DFT results

Calculations on Hf₂TiO₆ (space group P2₁/c) with DFT-r2SCAN yield a density of 8.09 g/cm³, a decomposition energy (negative if stable) of 27 meV atom⁻¹ and a cohesive energy of 7.44 eV atom⁻¹.
Calculations on CoNiAlSi (space group F-43m) with DFT-r2SCAN yield a density of 6.50 g/cm³, a decomposition energy (negative if stable) of 106 meV atom⁻¹, a cohesive energy of 4.88 eV atom⁻¹ and a density of states at the Fermi energy of 0.47 per eV per atom.
Calculations on Lu2AgCuS4 (space group P3m1) with DFT-r2SCAN yield a density of 6.43 g/cm³, a decomposition energy (negative if stable) of 6 meV atom⁻¹ and a cohesive energy of 4.92 eV atom⁻¹.
With DFT-r2SCAN, we obtain for ErScNi (space group Pnma) a density of 7.36 g/cm³, a decomposition energy (negative if stable) of -5 meV atom⁻¹ and a density of states at the Fermi energy of 0.95 per eV per atom.
Calculations on In2SnO5 (space group Pnma) with DFT-r2SCAN yield a density of 7.07 g/cm³, a decomposition energy (negative if stable) of 77 meV atom⁻¹ and a cohesive energy of 4.56 eV atom⁻¹.
Calculations on TlY₁₆BiNi₁₄O₅₆ (space group C2/m) with r2SCAN+U yield a density of 6.04 g/cm³ and a decomposition energy (negative if stable) of 75 meV atom⁻¹.
With DFT-HSE06, we obtain for CaMg15O16 (space group Cmmm) a density of 3.58 g/cm³ and a decomposition energy (negative if stable) of 32 meV atom⁻¹.
Calculations on CuP₁₅ (space group P2₁/m) with DFT-r2SCAN yield a density of 2.38 g/cm³ and a cohesive energy of 3.44 eV atom⁻¹.
Calculations on BaCuAs (space group P2₁3) with revTPSS yield a density of 6.22 g/cm³.
With r2SCAN+rVV10, we obtain for La2Po2O7 (space group Fd-3m) a density of 7.72 g/cm³ and a cohesive energy of 5.40 eV atom⁻¹.
Calculations on Ta₇Tl₂C₆ (space group P3̄m1) with DFT-r2SCAN yield a density of 14.48 g/cm³, a cohesive energy of 7.55 eV atom⁻¹ and a density of states at the Fermi energy of 0.264 per eV per atom.
With DFT-r2SCAN, we obtain for Ta5Au4C3 (space group P-3m1) a density of 16.17 g/cm³, a decomposition energy (negative if stable) of 9 meV atom⁻¹, a cohesive energy of 6.82 eV atom⁻¹ and a density of states at the Fermi energy of 0.28 per eV per atom.
Calculations on NiPdSi (space group P4/nmm) with DFT-r2SCAN yield a density of 8.51 g/cm³, a decomposition energy (negative if stable) of -42 meV atom⁻¹, a cohesive energy of 5.12 eV atom⁻¹ and a density of states at the Fermi energy of 0.13 per eV per atom.
With DFT-r2SCAN, we obtain for AgHgRu₂O₇ (space group Imma) a density of 7.90 g/cm³, a decomposition energy (negative if stable) of 1 meV atom⁻¹, a cohesive energy of 4.05 eV atom⁻¹ and a density of states at the Fermi energy of 0.19 per eV per atom.
Calculations on La₆Ac₂O₁₀NF (space group P2/m) (spin-paired calculation) with DFT-r2SCAN yield a density of 7.17 g/cm³ and a cohesive energy of 6.73 eV atom⁻¹.
Calculations on Y₂MoO₆ (space group C2) with r2SCAN+U yield a density of 5.25 g/cm³ and a decomposition energy (negative if stable) of 49 meV atom⁻¹.
Calculations on MgCuAl₂ (space group Cmcm) with DFT-r2SCAN yield a density of 3.64 g/cm³, a decomposition energy (negative if stable) of -27 meV atom⁻¹, a cohesive energy of 3.39 eV atom⁻¹ and a density of states at the Fermi energy of 0.27 per eV per atom.
With r2SCAN+U+rVV10, we obtain for Li₃Ni₃TaO₇ (space group R3) a density of 6.43 g/cm³ and a decomposition energy (negative if stable) of 27 meV atom⁻¹.
Calculations on Li₂TaNbO₄ (space group Pm) with r2SCAN+rVV10 yield a density of 7.47 g/cm³, a decomposition energy (negative if stable) of 161 meV atom⁻¹ and a cohesive energy of 6.20 eV atom⁻¹.
With DFT-r2SCAN, we obtain for dicobalt nitride (space group Pnnm) a density of 7.97 g/cm³, a decomposition energy (negative if stable) of 197 meV atom⁻¹, a cohesive energy of 4.56 eV atom⁻¹ and a density of states at the Fermi energy of 0.30 per eV per atom. In experiments on it, the density is 7.66 g/cm³ (X-ray density).
With r2SCAN+rVV10, we obtain for Cs₂Li₆HfTe₆ (space group R3̄) a density of 4.09 g/cm³, a decomposition energy (negative if stable) of 118 meV atom⁻¹ and a cohesive energy of 3.29 eV atom⁻¹.
With DFT-r2SCAN, we obtain for Ba₂ZnMoO₆ (space group Fm3̄m) a density of 6.62 g/cm³, a decomposition energy (negative if stable) of -6 meV atom⁻¹ and a cohesive energy of 5.41 eV atom⁻¹.
With DFT-r2SCAN, we obtain for Zn3Al6SiP4Se8 (space group I-42m) a density of 3.86 g/cm³, a decomposition energy (negative if stable) of 13 meV atom⁻¹ and a cohesive energy of 3.75 eV atom⁻¹.
Calculations on K₆Au₂HgO₂ (space group Fd3̄m) with r2SCAN+rVV10 yield a density of 4.75 g/cm³, a decomposition energy (negative if stable) of 54 meV atom⁻¹, a cohesive energy of 2.52 eV atom⁻¹ and a density of states at the Fermi energy of 0.02 per eV per atom.
Calculations on MoFe₉Sb₃ (space group Ama2) with DFT-r2SCAN yield a density of 7.51 g/cm³, a decomposition energy (negative if stable) of 144 meV atom⁻¹, a cohesive energy of 4.11 eV atom⁻¹ and a density of states at the Fermi energy of 0.64 per eV per atom.
With DFT-r2SCAN, we obtain for Li₁₂Sn₄H (space group Pm) (spin-paired calculation) a density of 3.21 g/cm³, a cohesive energy of 2.39 eV atom⁻¹ and a density of states at the Fermi energy of 0.287 per eV per atom.
Calculations on CuZnAl₂GeAs₃Se₂ (space group C222) with DFT-r2SCAN yield a density of 4.77 g/cm³ and a cohesive energy of 3.51 eV atom⁻¹.
Calculations on Ba2MnUO6 (space group I4/m) with r2SCAN+U yield a density of 7.22 g/cm³ and a decomposition energy (negative if stable) of -23 meV atom⁻¹.
With r2SCAN0, we obtain for PtSnSi₂₂O₄₈ (space group C2/m) a density of 4.96 g/cm³.
Calculations on TaWB₂ (space group P2₁/m) with DFT-r2SCAN yield a density of 14.91 g/cm³, a decomposition energy (negative if stable) of 17 meV atom⁻¹, a cohesive energy of 7.68 eV atom⁻¹ and a density of states at the Fermi energy of 0.33 per eV per atom.
With DFT-r2SCAN, we obtain for Sc₈In₂₃MoS₄₈ (space group R3) a density of 4.38 g/cm³, a decomposition energy (negative if stable) of 50 meV atom⁻¹ and a cohesive energy of 4.02 eV atom⁻¹.
Calculations on NaSiBO₄ (space group Cc) with DFT-r2SCAN yield a density of 2.88 g/cm³, a decomposition energy (negative if stable) of 23 meV atom⁻¹ and a cohesive energy of 6.03 eV atom⁻¹.